Calculated properties

r2SCAN+rVV10 run on single Mn adatom on free-standing monolayer h-BN with a six-atom ring vacancy, at the site where it adsorbs finished: Bader effective charge of Mn, positive for electron loss = 1.09 e, site-projected moment of Mn (Hirshfeld scheme) = 4.23 Bohr magnetons, total spin moment of the cell = 3 Bohr magnetons, minimum Mn–N distance = 1.96 angstrom